Ca2FeIrO6 (P21/c); r2SCAN; net magnetization: 0.0 μB/atom
rubidium europium fluoride Rb2EuF5 (Pnma); r2SCAN (remark: the magnetic order is undecided); net magnetization: 0.0 μB/atom
zinc aluminum telluride Zn3Al2Te6 (R3); r2SCAN; net magnetization: 0.0 μB/atom
PmCu3 (P63/mmc); r2SCAN (remark: 4f moments left out); net magnetization: 0.0 μB/atom
BaCu6P2 (P4/mmm); r2SCAN; net magnetization: 0.0 μB/atom
La5CuBi3 (P63/mcm); PBEsol; net magnetization: 0.0 μB/atom
zirconium bismuth telluride Zr3BiTe (P4/nmm); r2SCAN+rVV10; net magnetization: 0.0 μB/atom
strontium tin nitride Sr9Sn3N2 (P-3m1); r2SCAN; net magnetization: 0.1 μB/atom
cesium magnesium chloride Cs3Mg2Cl7 (I4/mmm); r2SCAN+rVV10; net magnetization: 0.0 μB/atom
Y10Ge3Bi3 (P-62m); r2SCAN+rVV10 (remark: the magnetic order is undecided); net magnetization: 0.1 μB/atom
Ta3SiTe6 (Pnma); r2SCAN+D4; net magnetization: 0.0 μB/atom
mercury zinc nickel oxide Hg8Zn7NiO16 (R-3m); r2SCANh (remark: the magnetic order is undecided); net magnetization: 0.0 μB/atom
cesium potassium tantalum iodide Cs15KTa8I48 (F-43m); r2SCAN+rVV10; net magnetization: 0.1 μB/atom
thulium actinium oxide TmAcO3 (Pnma); r2SCAN (remark: 4f moments left out); net magnetization: 0.0 μB/atom
lanthanum antimonide La2Sb (I4/mmm); r2SCAN (remark: the magnetic order is undecided); net magnetization: 0.3 μB/atom
intermetallic IrPt5 (P-3m1); r2SCAN; net magnetization: 0.0 μB/atom
FeCo2 (P4/mmm); OFR2; net magnetization: 2.1 μB/atom
KGe2VO6 (C2/c); r2SCAN+U; net magnetization: 0.2 μB/atom
Sr2FeNbO6 (I4/m); r2SCAN+U; net magnetization: 0.0 μB/atom
LiIn2AsSe2 (I-4m2); r2SCAN+rVV10; net magnetization: 0.0 μB/atom
strontium cobalt oxide SrCo2O4 (Pmmn); r2SCAN; net magnetization: 0.0 μB/atom
zirconium iridium nitride Zr23IrN12 (Pmm2); r2SCAN; net magnetization: 0.0 μB/atom
intermetallic ZrHg (P4/mmm); r2SCAN (remark: the magnetic order is undecided); net magnetization: 0.0 μB/atom
Sr3Ni2Cu4P6 (Immm); r2SCAN+rVV10; net magnetization: 0.0 μB/atom
Cu3IO4 (Fm-3m); r2SCAN; net magnetization: 0.0 μB/atom
gadolinium mercury sulfide Gd2HgS4 (Fd-3m); r2SCAN (remark: the magnetic order is undecided); net magnetization: 0.0 μB/atom
zirconium osmium carbide Zr4Os2C (Fd-3m); r2SCAN; net magnetization: 0.0 μB/atom
RbMn4Se8 (R-3m); r2SCAN+U (remark: the magnetic order is undecided); net magnetization: 1.0 μB/atom
PuCo2B2 (I4/mmm); r2SCAN; net magnetization: 1.0 μB/atom
GeF2 (P212121); r2SCAN+rVV10; net magnetization: 0.0 μB/atom
intermetallic TbIrGa3 (Pm-3m); r2SCAN (remark: 4f moments left out); net magnetization: 0.0 μB/atom
K2Pb2O3 (I213); r2SCAN+rVV10; net magnetization: 0.0 μB/atom